Computed values

1. bixbyite-type Y<sub>2</sub>O<sub>3</sub>(111) prefluorinated with 3.1 F/nm² in bridge sites, after uptake of 4.1 HF/nm², removal of one surface atom as YF3(g), in-plane supercell area: 1.94 nm2: RPBE//r2SCAN+rVV10 (remark: not checked against measurements; a rebuilt layer, which a real surface needn't reach; an upper bound) lowest removal energy found among the sites, with any ligands supplied by the surface 4.31 eV
2. Ge(111) with a full Cl monolayer, one per outermost Ge, plus 21.7 adsorbed O per nm², removal of one surface atom as GeCl2(g), in-plane supercell area: 1.25 nm2: r2SCAN+rVV10 (remark: not checked against measurements; a rebuilt layer, which a real surface needn't reach; an upper bound) lowest removal energy found among the sites, with any ligands supplied by the surface 5.37 eV
3. hydroxylated rutile SnO2(110), with 4.7 terminal OH and 4.7 bridging OH per nm², after replacing 9.3 OH per nm² by Br, removal of one surface atom as SnBr4(g), 1.29 nm² cell: rev-vdW-DF2//r2SCAN+rVV10 (remark: not checked against measurements; an upper bound; sensitive to the slab's thickness) lowest removal energy found among the sites, with any ligands supplied by the surface 1.74 eV
4. Au(100) slab, initially bare, with F surface coverage of 23.8 atoms per square nanometre, removal of one surface atom as AuF(g), in-plane supercell area: 1.34 nm2: rev-vdW-DF2//r2SCAN+rVV10 (remark: not checked against measurements; a rebuilt layer, which a real surface needn't reach; an upper bound) lowest removal energy found among the sites, with any ligands supplied by the surface 2.95 eV